DFT results

Within DFT (LDA), SnPb2Se4 (Cm) (remark: doubtful: it includes the strain energy of another functional's geometry) is found to have a mixing enthalpy with respect to R-3m Sn3Se4 and R-3m Pb3Se4 of 17.99 meV/atom.